* CoTi2O5 (Cmcm), (110) surface: r²SCAN adsorption energy of CO by the try's functional -0.80 eV, adsorption energy of H2O by the try's functional -0.84 eV, adsorption energy of CO less that of H2O by the try's functional 0.04 eV
* strontium magnesium fluoride (SrMgF4) (P21), (1 0 0) surface: r²SCAN adsorption energy of CO by the try's functional -0.218 eV, length of the adsorbed CO's bond 1.123 Å